Computed values

## LaGa2Ge2 (I4/mmm), spin-unpolarized
r2SCAN meta-GGA results
volume: 21.4 Å³ per atom

## UNi4P2 (P4_2/mnm)
r2SCAN meta-GGA results
volume: 12.8 Å³ per atom